First-principles data

crystal & symmetry & case & functional & remark & surface formation energy [J/m2] \\
\hline
TaMo$_{10}$ & C2/m, #12 & (110) facet, thickness t = 12.4 Å & r2SCAN & - & 3.31 \\
TaCoNi & I4mm, #107 & (100) facet, thickness t = 7.8 Å & LDA & doubtful: it includes the strain energy of another functional's geometry & 3.15 \\